Computed values

Compound  Space group  System  Method  Theoretical band gap [eV]
Ta₃Mn₈Mg  P3m1, #156  fixed Ta₃Mn₈Zn cell  GAM  0.0
Zn₂GaMg  Pmma, #51  +2% [001] uniaxial strain  HSE  0.0